YRhPtZn (F$\bar{4}$3m) by OFR2 -> density of states within about 0.2 eV of the Fermi level 0.513 states/eV per atom, mean Fermi velocity 4.323 10⁵ m/s